DFT results

[optB88-vdW] ZrMoCN (No. 99): mean density of states in a window of roughly ±0.2 eV centred on EF = 0.601 states/eV per atom
[rVV10] ReTa2S3Se3 (No. 8): mean density of states in a window of roughly ±0.2 eV centred on EF = 0.393 states/eV per atom
[DFT (PBEsol)] CoRu4V5 (No. 123) (remark: doubtful: the average over energy may be far from the value at the Fermi level itself, and can even change the other way): mean density of states in a window of roughly ±0.2 eV centred on EF = 1.339 states/eV per atom
[BEEF-vdW] RhZr2 (No. 139): mean density of states in a window of roughly ±0.2 eV centred on EF = 0.807 states/eV per atom, average band velocity magnitude at EF = 3.379 10⁵ m/s
[DFT (PBEsol)] Al2PtFe (No. 123): mean density of states in a window of roughly ±0.2 eV centred on EF = 0.252 states/eV per atom, average band velocity magnitude at EF = 5.107 10⁵ m/s, arithmetic mean of the Voigt and Reuss shear moduli = 93.74 GPa, isotropic Young's modulus in the Voigt–Reuss–Hill (VRH) scheme = 243.4 GPa, c11 = 268.8 GPa, c12 = 177.4 GPa
[optB88-vdW] Sn4Rh3 (No. 166): mean density of states in a window of roughly ±0.2 eV centred on EF = 0.848 states/eV per atom
[vdW-DF2] La2NiCu (Amm2): mean density of states in a window of roughly ±0.2 eV centred on EF = 1.030 states/eV per atom, average band velocity magnitude at EF = 2.921 10⁵ m/s
[r2SCAN meta-GGA] Ni2Au2Sn3 (Amm2): mean density of states in a window of roughly ±0.2 eV centred on EF = 0.543 states/eV per atom
[r2SCAN meta-GGA] Ni2PtFeMn2 (No. 156): mean density of states in a window of roughly ±0.2 eV centred on EF = 0.597 states/eV per atom, spin polarization P close to the Fermi level = -53.44 %, highest spin magnetic moment among all atomic sites = 3.806 μ_B
[BEEF-vdW] SnLa3Mg2 (No. 65): mean density of states in a window of roughly ±0.2 eV centred on EF = 1.035 states/eV per atom
[HISS] W5Ti4 (No. 139): mean density of states in a window of roughly ±0.2 eV centred on EF = 0.814 states/eV per atom
[DFT-LDA] Ga2Mn2Sc2C (No. 12), at a pressure of 5 GPa: mean density of states in a window of roughly ±0.2 eV centred on EF = 0.584 states/eV per atom